Computed values

Crystal; Space group; Case; Functional; Remark; Result
Ti2Ni2Ga; P42/mnm; (101) surface; the study of adsorption in HSE06 (starting from r2SCAN's structures); -; "energy of oxygen adsorption with the Heyd–Scuseria–Ernzerhof (HSE06) functional -1.66 eV; energy of nitrogen adsorption with the Heyd–Scuseria–Ernzerhof (HSE06) functional -1.79 eV; HSE06 adsorption energy of N relative to that of O -0.138 eV"
Ta2S3; P21/m; (10-1) surface; the study of adsorption in HSE06 (starting from r2SCAN's structures); -; energy of oxygen adsorption with the Heyd–Scuseria–Ernzerhof (HSE06) functional 0.255 eV
Ti4GaN2; Cmcm; (130) surface; the study of adsorption in HSE06 (starting from r2SCAN's structures); -; energy of oxygen adsorption with the Heyd–Scuseria–Ernzerhof (HSE06) functional -2.501 eV
alpha-germanium monotelluride(11-20) surface; R3m; -; the study of adsorption in HSE06 (starting from r2SCAN+rVV10's structures); -; energy of oxygen adsorption with the Heyd–Scuseria–Ernzerhof (HSE06) functional 1.35 eV
CdAl4As4S(11-20) surface; R3m; -; the study of adsorption in HSE06 (starting from r2SCAN's structures); -; "energy of oxygen adsorption with the Heyd–Scuseria–Ernzerhof (HSE06) functional 0.34 eV; energy of sulfur adsorption with the Heyd–Scuseria–Ernzerhof (HSE06) functional -0.09 eV; HSE06 adsorption energy of O relative to that of S 0.43 eV"
Ce2Ni2Rh4B(101) surface; I4/mmm; -; the study of adsorption in HSE06 (starting from r2SCAN's structures); -; "energy of oxygen adsorption with the Heyd–Scuseria–Ernzerhof (HSE06) functional -0.68 eV; energy of nitrogen adsorption with the Heyd–Scuseria–Ernzerhof (HSE06) functional 0.11 eV; HSE06 adsorption energy of N relative to that of O 0.792 eV"
In4As3P; I-42m; (102) surface; the study of adsorption in HSE06 (starting from r2SCAN+rVV10's structures); -; "energy of oxygen adsorption with the Heyd–Scuseria–Ernzerhof (HSE06) functional 1.06 eV; energy of sulfur adsorption with the Heyd–Scuseria–Ernzerhof (HSE06) functional 0.35 eV; HSE06 adsorption energy of O relative to that of S 0.71 eV"
Y2AuGe(001) surface; Amm2; -; the study of adsorption in HSE06 (starting from r2SCAN's structures); -; energy of oxygen adsorption with the Heyd–Scuseria–Ernzerhof (HSE06) functional -1.337 eV
Zn2TeS(110) surface; I-42d; -; the study of adsorption in HSE06 (starting from r2SCAN+rVV10's structures); -; "energy of oxygen adsorption with the Heyd–Scuseria–Ernzerhof (HSE06) functional 2.01 eV; energy of sulfur adsorption with the Heyd–Scuseria–Ernzerhof (HSE06) functional 0.62 eV; HSE06 adsorption energy of O relative to that of S 1.40 eV"
TaAlB; Cmcm; (010) surface; the study of adsorption in HSE06 (starting from r2SCAN's structures); -; energy of oxygen adsorption with the Heyd–Scuseria–Ernzerhof (HSE06) functional -1.407 eV
AgCuHgSnTe4(001) surface; I-4; -; the study of adsorption in HSE06 (starting from r2SCAN+rVV10's structures); on one of two sides that nearly tie; "energy of oxygen adsorption with the Heyd–Scuseria–Ernzerhof (HSE06) functional 1.79 eV; HSE06 adsorption energy of O relative to that of S 1.298 eV"
HfCuGe(001) surface; Pnma; -; the study of adsorption in HSE06 (starting from r2SCAN's structures); -; energy of oxygen adsorption with the Heyd–Scuseria–Ernzerhof (HSE06) functional -2.333 eV